DFT results

formula, space group, functional, formation energy relative to the convex hull [meV atom⁻¹], atomization energy per atom [eV per atom], crystallographic density Dx [g/cm3], SOC-corrected formation energy [eV per atom]
Ag₃InI₆O₁₈, P-1, DFT (r2SCAN), 5, 2.93, 5.64, -0.430
W₃Te₂Se₄, P3m1, r2SCAN+rVV10, 50, 4.95, 9.04, -0.371